Computed values

Q: What does GGA-PBEsol give for RhZnAl<sub>4</sub> (No. 141)?
A: The atomic volume is 16.9 Å³ per atom.

Q: What does PET-OMat-S (machine-learned potential) give for Ga<sub>3</sub>PAs<sub>2</sub> (No. 36)?
A: The atomic volume is 22.8 Å³ per atom.

Task: estimate the r2SCAN meta-GGA result for SrTiPt (P4/nmm) (remark: doubtful: two programs disagree under PBEsol).
Answer: ρλ along the c-axis 103.8 10⁻¹⁶ Ω m²

Q: What does MACE-MPA-0 (machine-learned potential) give for Cu2HgSnS4 (I-42m) (-0.75% biaxial strain in the (001) plane) (remark: without LO-TO splitting)?
A: The highest Γ-point phonon frequency is 318 cm-1.

Task: estimate the r2SCAN meta-GGA result for Cs<sub>3</sub>AgTe (No. 176) (-0.5% uniaxial strain along [0001]) (remark: doubtful).
Answer: density of electronic states g(E) within roughly 0.2 eV on either side of the Fermi level 0.337 states/eV per atom

Q: What does r2SCAN-L give for Ni<sub>2</sub>AuGa (No. 123) (-2.4% biaxial strain in the (001) plane)?
A: The density of electronic states g(E) within roughly 0.2 eV on either side of the Fermi level is 0.439 states/eV per atom, the average v<sub>F</sub> is 2.070 10⁵ m/s, the E(ε) − E(0) is 8.961 meV per atom and the mean in-plane stress σ<sub>∥</sub> (positive = tensile) is -4.821 GPa.

Task: estimate the N12 result for GaNbF<sub>6</sub> (No. 225).
Answer: ΔE<sub>f</sub> -2.86 eV per atom

Q: What does SevenNet-0 (machine-learned potential) give for Hf<sub>6</sub>PtAl<sub>2</sub> (No. 189) (-2% biaxial strain in the (11-20) plane) (remark: without LO-TO splitting)?
A: The highest Γ-point phonon frequency is 241 cm-1.

Q: What does r2SCAN meta-GGA give for Pb<sub>4</sub>Ge<sub>2</sub>SeTe<sub>5</sub> (No. 156)?
A: The atomic volume is 31.7 Å³ per atom.

Task: estimate the PBEsol+DMFT result for CuSiSO2 (Pmc21) (at 4 GPa).
Answer: highest long-lived on-site d-electron moment in the paramagnetic (PM) phase 0.048 Bohr magnetons, largest instantaneous d-shell moment m<sub>inst</sub> 0.407 Bohr magnetons and m*/m<sub>band</sub> 1.026

Q: What does HSE06 hybrid DFT give for SnPb<sub>7</sub>Si<sub>4</sub> (No. 1) (remark: doubtful: it includes the strain energy of another functional's geometry)?
A: The ΔE<sub>f</sub> is 0.27 eV per atom.

Task: estimate the r2SCAN meta-GGA result for AgCd<sub>2</sub>InS<sub>4</sub> (No. 121) (at 1.5 GPa) (remark: without LO-TO splitting).
Answer: highest Γ-point phonon frequency 322 cm-1

Q: What does r2SCAN meta-GGA give for RbLiHfF<sub>6</sub> (No. 149)?
A: The volumetric mass density is 4.161 g/cm3, the ⟨d<sub>NN</sub>⟩ is 2.099 Å, the lattice parameter a is 5.393 Å, the c lattice constant is 6.097 Å and the average Hf-site bond length (6 nearest neighbors) is 2.003 Å.

Task: estimate the rVV10 result for TiSnS<sub>4</sub> (No. 8).
Answer: theoretical E<sub>g</sub> 0.43 eV

Task: estimate the vdW-DF3-opt1 result for LaRu<sub>2</sub>GeAs (No. 107).
Answer: atomic volume 18.5 Å³ per atom

Task: estimate the r2SCAN meta-GGA result for In2S2Te (I41md).
Answer: elastic constant C<sub>13</sub> 10.06 GPa, elastic constant C<sub>33</sub> 34.14 GPa, elastic constant C<sub>44</sub> 13.45 GPa, polycrystalline Poisson's ratio ν (Hill average) 0.227, speed of sound (longitudinal, polycrystalline) 2.850 km s⁻¹ and polycrystalline transverse sound velocity 1.694 km s⁻¹

Task: estimate the SCAN result for MoTiSiGe<sub>3</sub> (No. 5) (remark: doubtful: it includes the strain energy of another functional's geometry).
Answer: ΔE<sub>f</sub> -0.31 eV per atom

Q: What does PET-MAD-S 1.6 (machine-learned potential) give for Sc<sub>2</sub>InAlN<sub>4</sub> (No. 166) (+2% uniaxial strain along [0001], other dimensions held)?
A: The E(ε) − E(0) is 5.979 meV per atom and the stress along the uniaxial loading direction (positive for tension) is 8.673 GPa.

Q: What does HSE06 hybrid DFT give for antiperovskite Ca<sub>3</sub>SnO (No. 221) (-4.5% uniaxial strain along [111], other dimensions held)?
A: The theoretical E<sub>g</sub> is 0.32 eV.

Task: estimate the r2SCAN+D3(BJ) result for TiSSe (No. 31) (remark: without LO-TO splitting).
Answer: highest Γ-point phonon frequency 373 cm-1

Task: estimate the AM05 result for AlInSi2O7 (C2).
Answer: atomic volume 10.8 Å³ per atom

Q: What does GGA-PBEsol give for B3 beryllium telluride (+0.75% uniaxial strain along [001])?
A: The atomic volume is 22.1 Å³ per atom.

Task: estimate the r2SCAN meta-GGA result for Cu3BiSe4 (P-43m).
Answer: ΔE<sub>f</sub> -0.22 eV per atom

Q: What does PET-OMat-S (machine-learned potential) give for Ta4Pt (I4/m)?
A: The VRH shear modulus G is 67.35 GPa, the Hill-averaged Young's modulus is 182.4 GPa, the elastic constant C<sub>11</sub> is 293.5 GPa, the elastic constant C<sub>12</sub> is 155.9 GPa, the elastic constant C<sub>13</sub> is 176.0 GPa and the elastic constant C<sub>33</sub> is 272.5 GPa.

Task: estimate the r2SCAN+rVV10 result for LaPtSi<sub>2</sub> (No. 166).
Answer: density of electronic states g(E) within roughly 0.2 eV on either side of the Fermi level 0.337 states/eV per atom and average v<sub>F</sub> 5.855 10⁵ m/s

Task: estimate the r2SCAN meta-GGA result for Bi<sub>2</sub>Sb<sub>4</sub>O<sub>8</sub>Se (No. 2).
Answer: average electron effective mass 0.61 m_e

Q: What does GGA-PBEsol give for MoW3 (Immm) (on the lattice of TaW3) (remark: without LO-TO splitting)?
A: The highest Γ-point phonon frequency is 238 cm-1.

Q: What does r2SCAN meta-GGA give for AgCu<sub>2</sub>PS<sub>4</sub> (No. 31) (-0.8% biaxial strain in the (001) plane)?
A: The atomic volume is 18.3 Å³ per atom.

Q: What does r2SCAN meta-GGA give for rocksaline MgMoN<sub>2</sub> (+1.5% biaxial strain in the (10-10) plane)?
A: The lowest optical phonon frequency at Γ (imaginary shown as negative) is 114.4 cm-1, the mean high-frequency relative permittivity is 11.21 and the polarization-averaged long-wavelength refractive index is 3.349.

Task: estimate the HSE06 hybrid DFT result for SrMgAl<sub>2</sub>Ge<sub>2</sub> (No. 164).
Answer: density of electronic states g(E) within roughly 0.2 eV on either side of the Fermi level 0.252 states/eV per atom

Q: What does HSE06 hybrid DFT give for Li<sub>2</sub>SrS<sub>2</sub> (No. 164)?
A: The theoretical smallest valence-to-conduction band gap at the same k-point is 4.867 eV.

Task: estimate the LDA+U result for BaCuO<sub>4</sub> (No. 2).
Answer: atomic volume 13.5 Å³ per atom